First-principles data

PBEsol on r2SCAN geometries run on initially bare Cu(111), then modified (added F: 4.6 per nm²), recoil ejection of CuF from the surface, kick along the outward normal to the group CuF as a whole with ligands that it shared with its neighbours, which has 9 Cu-Cu and 2 F-Cu bonds to the surface and whose Cu lies 1.45 Å below the highest atom, 0.66 nm² cell at 0 K (remark: the same calculation in r2SCAN missed its lab check on differences between elements' cohesive energies) finished: E_removal (neutral CuF to infinite separation, unrelaxed) = 5.30 eV